With PBEsol, we obtain for the (110) surface of anatase HfO2 in I41/amd (5.6 Å film) an ionisation energy of 6.74 eV. With revPBE, we obtain for the (110) surface of anatase-type ZrO2 in I41/amd (8.5 Å film) an ionisation energy of 6.23 eV. With WC, we obtain for the (11-20) facet of InCu2ScO4 in P-3m1, #164 (4.8 Å film) an ionisation energy of 4.17 eV. With PBE0@PBE, we obtain for the (100) facet of BAl2P2As in Imm2, #44 (5.5 Å film) an ionisation energy of 6.16 eV. Calculations on the (10-10) facet of hexagonal GaP (10.0 Å film) with PBE yield an ionisation energy of 5.34 eV. Experiment gives GaP (F-43m) an ionisation energy of 5.86 eV. With PBE+D4, we obtain for a (110) film of GaN (about 11 Å thick, with B for the outermost Ga) an ionisation energy of 6.21 eV. With r²SCAN, we obtain for a sheet of GeSSe in P2/m (3 layers) an ionisation energy of 5.94 eV. Calculations on the (11-20) surface of GaAlAs2 in P3m1 (10.0 Å film) with PBE+D3 yield an ionisation energy of 5.20 eV. With PBE, we obtain for the (11-20) facet of MgGeN2 in P3m1, #156 (9.6 Å film) an ionisation energy of 4.82 eV. With HSE06, we obtain for the (110) facet of B1 BaS (11.2 Å film) an ionisation energy of 4.29 eV. In experiments on BaS (cubic, Fm-3m), the ionisation energy is 4.9 eV (298 K, photoelectric threshold). Calculations on the (001) facet of rutile GeO2 (5.8 Å film) with PBEsol yield an ionisation energy of 8.19 eV. With HSE03, we obtain for the (010) facet of Na2SO4-V (4.9 Å film) an ionisation energy of 7.52 eV. Calculations on the (10-10) facet of ThNa2F6 in P-62m, #189 (10.4 Å film) with HSE06 yield an ionisation energy of 9.44 eV. Calculations on the (100) surface of Sr2MgB2O6 in C2/m (12.0 Å film) with r²SCAN+rVV10 yield an ionisation energy of 4.68 eV. Calculations on the (11-20) facet of wurtzite AlP (17.4 Å film) with PBEsol+D3(BJ) yield an ionisation energy of 5.50 eV. With HSE06@PBE, we obtain for the (010) facet of NaNO2 in Imm2, #44 (8.1 Å film) an ionisation energy of 7.51 eV.